rhombohedral bismuth telluride, Se substituting for Te (6-fold site), substituted fraction x = 1/21 by r2SCAN+D3(BJ) -> lattice parameter a 4.380 Å, unit-cell edge length c 31.32 Å, average distance from the dopant site to its 6 nearest neighbors 3.158 Å, relative change in volume per atom -0.838 %
CrRh$_4$, (110) thin film, parent-cubic {210} orientation, with a thickness of about 13 Å by PBEsol -> lattice parameter a 3.757 Å, b lattice parameter 8.372 Å, average distance from each atom to its closest neighbor 2.567 Å, vertical distance between the top and bottom atoms 11.43 Å